Au2InSn (No. 160) by r2SCAN+D3(BJ)-ATM -> DOS near EF (about ±0.2 eV) 0.379 states/eV per atom